DFT results

RuCoSi4 (R-3m) / PBE / DOS near E_F (about ±0.2 eV) 0.345 states/eV per atom